Simulation summary

harmonic transition-state theory on r²SCAN+rVV10//rev-vdW-DF2 run on elementary step HCOOH* ⟶ CHOH* + O* on a Ru(0001) surface precovered with hexafluoroacetylacetonate at 1.3 nm⁻², 1.59 nm² cell, hfac: hexafluoroacetylacetonate (remark: the same calculation in rev-vdW-DF2 missed its lab check on clean surfaces' barriers; any barrier to entering the layer is left out) finished: base-10 logarithm of the reaction probability per incident gas molecule at 300 °C, if not blocked by the layer = -2.5
harmonic transition-state theory on rev-vdW-DF2 run on surface reaction Rh(acac)(CO)2* → Rh(CH3C(O)CHC(CH2)O)(CO)2* + H* on the Rh(211) surface carrying 5.6 preadsorbed Al per square nanometre, 1.78 nm² cell, acac: acetylacetonate (remark: this method missed its lab check on clean surfaces' barriers; may be too fast, as any rise to the separated fragments isn't counted) finished: log10 γ at 300 °C, γ = reaction probability per gas-surface collision = 0.0
harmonic transition-state theory on RPBE//rev-vdW-DF2 run on elementary step Ir(acac)(CO)2* → Ir(CH3C(O)CC(CH3)O)(CO)2* + H* on CH3-precovered Ir(211) (6.6 CH3/nm²), 1.82 nm² cell, acac: acetylacetonate (remark: may be too fast, as any rise to the separated fragments isn't counted) finished: base-10 logarithm of the reaction probability per incident gas molecule at 300 °C, if not blocked by the layer = -28.4
harmonic transition-state theory on RPBE//rev-vdW-DF2 run on the reaction CH3OH* → CH2OH* + H* on Mo(110) precovered with 1.8 CH2CHCHCH2 per nm², 1.12 nm² cell (remark: the layer has a lower arrangement that the search missed; any barrier to entering the layer is left out) finished: base-10 logarithm of the reaction probability per incident gas molecule at 300 °C, if not blocked by the layer = -11.2